crystal & theory & remark & result \\
\hline
melt-quenched amorphous AlZrHfO$_{x}$ (Al:Zr:Hf = 63:27:10) & r2SCAN with HSE06's shift & a learned potential made the glass & computed optical band gap E$_{g}$ from the Tauc plot 5.537 eV; n (λ = 633 nm) 1.900 \\
melt-quenched amorphous AlYSiTaO$_{x}$ (Al:Y:Si:Ta = 42:36:14:8) & r2SCAN & a learned potential made the glass & formation energy per atom (ΔE$_{f}$) -3.345 eV/atom \\
melt-quenched amorphous tantalum lanthanum oxide (La/(Ta+La) = 0.12) & r2SCAN+rVV10 & a learned potential made the glass; this method failed its lab check; its conductivities tend to be low & diffuson thermal conductivity (Allen-Feldman) at room temperature 0.650 W m-1 K-1; thermal diffusivity at room temperature 0.301 mm²/s \\
amorphous Hf76Si24 oxide & r2SCAN+rVV10 & a learned potential made the glass & isochoric specific heat capacity from harmonic phonons at 100 K 0.127 kJ/(kg K); isochoric specific heat capacity from harmonic phonons at 150 K 0.189 kJ/(kg K); isochoric specific heat capacity from harmonic phonons at 200 K 0.239 kJ/(kg K); isochoric specific heat capacity from harmonic phonons at 250 K 0.278 kJ/(kg K); isochoric specific heat capacity from harmonic phonons at room temperature 0.308 kJ/(kg K); isochoric specific heat capacity from harmonic phonons at 400 K 0.348 kJ/(kg K) \\